Calculations on monoclinic Zr₄I₈Br₃Cl (space group Cm, No. 8) with r²SCAN+D3(BJ) yield an energy of mixing ΔE_mix (reference states: ZrI₂Cl and ZrI₂Br, both in space group Amm2) of 0.123 meV atom⁻¹.